First-principles data

At the r²SCAN level, ordered Cd$_{0.5}$Zn$_{0.5}$Ga (P4$_{2}$/mnm) shows a hyperbolic bandwidth of 0.00 eV, a C*$_{ab}$ of 2, a CIELAB L* of 90, a CIELAB red–green component of 0.00, a b* of -2 and a lowest of the three principal plasma energies of 4.65 eV.

At the r²SCAN level, Y$_{14}$N$_{9}$S$_{5}$ (R$\bar{3}$m) shows a hyperbolic bandwidth of 0.36 eV, a C*$_{ab}$ of 31, a CIELAB L* of 39, a CIELAB red–green component of 30, a b* of -3 and a lowest of the three principal plasma energies of 1.86 eV.

According to r2SCAN+rVV10, Ir$_{2}$RuNi$_{2}$ (C2/m) has a hyperbolic bandwidth of 0.00 eV, a C*$_{ab}$ of 2, a CIELAB L* of 90, a CIELAB red–green component of -1, a b* of 2 and a lowest of the three principal plasma energies of 3.97 eV.

At the r²SCAN level, NiCoSi$_{4}$ (R$\bar{3}$m) shows a hyperbolic bandwidth of 0.00 eV, a C*$_{ab}$ of 10, a CIELAB L* of 66, a CIELAB red–green component of -3, a b* of -9 and a lowest of the three principal plasma energies of 5.73 eV.

At the r²SCAN level, Pt$_{2}$LaCa$_{7}$ (C2) shows a hyperbolic bandwidth of 0.00 eV, a C*$_{ab}$ of 6, a CIELAB L* of 83, a CIELAB red–green component of 1, a b* of 6 and a lowest of the three principal plasma energies of 1.85 eV.

According to r2SCAN+rVV10, Pt$_{2}$Ni$_{2}$Co (C2/m) has a hyperbolic bandwidth of 0.00 eV, a C*$_{ab}$ of 2, a CIELAB L* of 86, a CIELAB red–green component of -1, a b* of 2 and a lowest of the three principal plasma energies of 5.45 eV.

According to r²SCAN, Pr2RuZn4 (P4/nmm) has a hyperbolic bandwidth of 0.00 eV, a C*$_{ab}$ of 1, a CIELAB L* of 80, a CIELAB red–green component of 1, a b* of 1 and a lowest of the three principal plasma energies of 2.31 eV.

According to r2SCAN+rVV10, TaInTl$_{2}$S$_{2}$ (R3m) has a hyperbolic bandwidth of 0.00 eV, a C*$_{ab}$ of 11, a CIELAB L* of 82, a CIELAB red–green component of 1, a b* of 11 and a lowest of the three principal plasma energies of 1.59 eV.

At the r²SCAN level, C40 TiSi2 (P6222) shows a hyperbolic bandwidth of 0.00 eV, a C*$_{ab}$ of 5, a CIELAB L* of 73, a CIELAB red–green component of 4, a b* of 3 and a lowest of the three principal plasma energies of 4.39 eV.

According to r2SCAN+rVV10, Ga$_{2}$CoMg (I4/mmm) has a hyperbolic bandwidth of 0.00 eV, a C*$_{ab}$ of 6, a CIELAB L* of 76, a CIELAB red–green component of 2, a b* of -5 and a lowest of the three principal plasma energies of 3.29 eV.

According to r²SCAN, AlZn (R$\bar{3}$m) has a hyperbolic bandwidth of 0.00 eV, a C*$_{ab}$ of 1, a CIELAB L* of 94, a CIELAB red–green component of 0.00, a b* of -1 and a lowest of the three principal plasma energies of 10.11 eV.

According to r²SCAN, MgTi2TaN4 (P4/mmm) has a hyperbolic bandwidth of 0.00 eV, a C*$_{ab}$ of 39, a CIELAB L* of 70, a CIELAB red–green component of 21, a b* of 33 and a lowest of the three principal plasma energies of 6.69 eV.

According to r²SCAN, LiIn2 (Immm) has a hyperbolic bandwidth of 0.00 eV, a C*$_{ab}$ of 5, a CIELAB L* of 86, a CIELAB red–green component of -1, a b* of -5 and a lowest of the three principal plasma energies of 3.43 eV.

According to r²SCAN, 1T-TaS$_{2}$ has a hyperbolic bandwidth of 0.30 eV, a C*$_{ab}$ of 22, a CIELAB L* of 71, a CIELAB red–green component of -3, a b* of 21 and a lowest of the three principal plasma energies of 2.15 eV.

At the r²SCAN level, LiSc2Cu (F-43m) shows a hyperbolic bandwidth of 0.00 eV, a C*$_{ab}$ of 8, a CIELAB L* of 83, a CIELAB red–green component of 6, a b* of 5 and a lowest of the three principal plasma energies of 1.71 eV.

At the r²SCAN level, Nb$_{4}$SiSb$_{2}$ (I4/mcm) shows a hyperbolic bandwidth of 0.00 eV, a C*$_{ab}$ of 4, a CIELAB L* of 78, a CIELAB red–green component of -2, a b* of 4 and a lowest of the three principal plasma energies of 2.66 eV.

According to r²SCAN, Ti$_{3}$N$_{2}$ (Pnma) has a hyperbolic bandwidth of 0.00 eV, a C*$_{ab}$ of 2, a CIELAB L* of 80, a CIELAB red–green component of -1, a b* of 2 and a lowest of the three principal plasma energies of 2.19 eV.

According to r²SCAN, Ta$_{7}$Ca$_{6}$N$_{14}$ (P6$_{3}$/m) has a hyperbolic bandwidth of 0.26 eV, a C*$_{ab}$ of 2, a CIELAB L* of 57, a CIELAB red–green component of -2, a b* of 0.0 and a lowest of the three principal plasma energies of 0.38 eV.

At the r2SCAN+rVV10 level, Th$_{4}$As$_{5}$S$_{3}$ (P4mm) shows a hyperbolic bandwidth of 0.88 eV, a C*$_{ab}$ of 8, a CIELAB L* of 63, a CIELAB red–green component of 4, a b* of -7 and a lowest of the three principal plasma energies of 0.43 eV.

According to r²SCAN, CuZnS2 (R3m) has a hyperbolic bandwidth of 0.29 eV, a C*$_{ab}$ of 7, a CIELAB L* of 51, a CIELAB red–green component of -3, a b* of -7 and a lowest of the three principal plasma energies of 0.10 eV.

According to r²SCAN, Be$_{5}$Cu$_{5}$Pt$_{2}$ (P4/nmm) has a hyperbolic bandwidth of 0.00 eV, a C*$_{ab}$ of 15, a CIELAB L* of 91, a CIELAB red–green component of 1, a b* of 14 and a lowest of the three principal plasma energies of 6.66 eV.

According to r²SCAN, Sc$_{4}$AsS$_{3}$ (I4/mmm) has a hyperbolic bandwidth of 0.00 eV, a C*$_{ab}$ of 29, a CIELAB L* of 47, a CIELAB red–green component of 29, a b* of -5 and a lowest of the three principal plasma energies of 5.07 eV.

According to r²SCAN, MoO$_{2}$ (I4$_{1}$/a) has a hyperbolic bandwidth of 0.00 eV, a C*$_{ab}$ of 20, a CIELAB L* of 55, a CIELAB red–green component of 16, a b* of 11 and a lowest of the three principal plasma energies of 1.75 eV.

At the r²SCAN level, 1T-TaSe$_{2}$ shows a hyperbolic bandwidth of 0.46 eV, a C*$_{ab}$ of 24, a CIELAB L* of 67, a CIELAB red–green component of 8, a b* of 23 and a lowest of the three principal plasma energies of 2.60 eV.